Task: estimate the r²SCAN+rVV10 with HSE06 band edges result for a Ti₂N(210)/ZnO(101̄0) stack (remark: this method failed a lab check: a barrier's change between two metals on one substrate).
Answer: E_c − E_F at the interface -0.10 eV and E_F − E_v at the interface 2.62 eV

Q: What does r²SCAN with HSE06 band edges give for the Ni₅Ga₃–Ge(001) interface (remark: this method failed its lab check)?
A: The E_c − E_F at the interface is 0.55 eV and the E_F − E_v at the interface is 0.10 eV.

Task: estimate the r²SCAN with HSE06 band edges result for the La₅Si₃–BeTe(001) interface (remark: this method failed its lab check).
Answer: E_c − E_F at the interface 0.92 eV and E_F − E_v at the interface 1.49 eV

Task: estimate the r²SCAN with HSE06 band edges result for the CuS–4H-SiC(0001̄) interface (remark: this method failed its lab check).
Answer: E_c − E_F at the interface 1.08 eV and E_F − E_v at the interface 2.06 eV